Calculations on a free-standing 2D crystal of GeSeTe in P3m1 (4 layers) with LDA yield a DOS near EF (about ±0.2 eV) of 0.587 states/eV per atom.
Calculations on a neutral Y vacancy in LiYS2 in I41/amd (32-atom cell) with r²SCAN (remark: doubtful: the moment doesn't fit the electron count, so bands are partly filled on this k-mesh) yield a total spin moment per cell of 2.644 Bohr magnetons and a largest atomic spin magnetic moment of 0.532 Bohr magnetons.